DFT results

crystal & space group & case & theory & work function [eV] \\
\hline
hexagonal AuInYb & P-62m & (11-21) face, 2 Au termination above 2 Yb & r2SCAN & 3.45 \\
NbW5 & Cmmm & (001) surface, ending in NbW2 over 3 W & r2SCAN & 4.66 \\